First-principles data

zinc-blende GaP in F-43m, As on Ga's site, charge -1, spin 1/2, about C3v symmetry, nucleus: P with 4 Ga at 2.35 to 2.36 Å, 5.39 Å from the atom with the most spin, mean of 3 alike
functional: PBEsol on HSE06 geometries
remark: a mean over unlike nuclei or directions; the isotropic part lacks core polarization; in a test radical the isotropic part was over 25% off the all-electron value
³¹P isotropic hyperfine interaction a_iso: 57.1 MHz
dipolar ³¹P hyperfine coupling T (A∥ = A_iso + 2T): 2.76 MHz